compound & symmetry & case & functional & valence band maximum below the vacuum level [eV] \\
\hline
(010)-oriented monoclinic CSi$_{7}$ surface & Cm, no. 8 & 3.6 Å film & PBEsol & 5.1 \\
(101)-oriented tetragonal HfSnO$_{4}$ surface & I4$_{1}$/amd, no. 141 & 9.7 Å film & r2SCAN & 6.6 \\